Calculated properties

According to HISS, Na2ZnSnSTe3 (space group Cm) has a calculated Eg (direct) of 1.348 eV.
According to GGA-PBEsol, Bi2VO5 (space group Cmc21, no. 36) (remark: without LO-TO splitting) has a highest phonon wavenumber at q = 0 (without LO–TO splitting) of 755 cm-1.
At the MACE-MPA-0 (machine-learned potential) level, MgAc2O4 (space group I4/mmm) shows a cell volume per atom of 14.9 Å3/atom.
At the GGA-PBEsol level, sodium lutetium sulfide (NaLuS2) (space group R-3m, no. 166) shows a maximum zone-centre vibrational frequency of the computational cell of 283.2 cm-1.
At the DFT-LDA level, CaAg2 (space group Imma, no. 74) (+3% equibiaxial strain in (010)) shows a density of states N(E) averaged over approximately EF ± 0.2 eV of 0.353 states/eV per atom, an E_strain of 16.25 meV/atom and a ⟨σ∥⟩ (tension positive) of 3.883 GPa.
At the r²SCAN+D3(BJ) level, anti-ThCr2Si2-type La2BiO2 shows a cell volume per atom of 23.3 Å3/atom.
According to PBEsol+SOC, Ca4GaSn (space group P4/mmm, no. 123) has a density of states N(E) averaged over approximately EF ± 0.2 eV of 1.034 states/eV per atom.
According to r²SCAN+D3(BJ), H2AlCl5 (space group P1) (remark: doubtful: the cells may differ in a second way, such as a distortion that only some of them made, so their differences needn't come from the stated change) has a softest optical mode frequency at q = 0 (negative if unstable) of 46.10 cm-1.
At the GGA-PBEsol level, HfZr3Ge4 (space group Cm, no. 8) shows a density of states N(E) averaged over approximately EF ± 0.4 eV of 0.365 states/eV per atom, a maximum zone-centre vibrational frequency of the computational cell of 267.4 cm-1 and a mixing energy relative to ZrGe and HfGe in the Cmcm structure of 0.167 meV/atom.
At the PET-MAD-S 1.6 (machine-learned potential) level, B2 nickel monoaluminide (space group Pm-3m, no. 221) (-2% [110] uniaxial strain) shows a softest optical mode frequency at q = 0 (negative if unstable) of 298.4 cm-1.
According to GW (G0W0 from r²SCAN), barium monoferrite (BaFe2S4) has a calculated Eg (direct) of 2.810 eV.
According to HSE, AgInS2O8 (space group C2/m, no. 12) has a formation enthalpy of -1.36 eV per atom.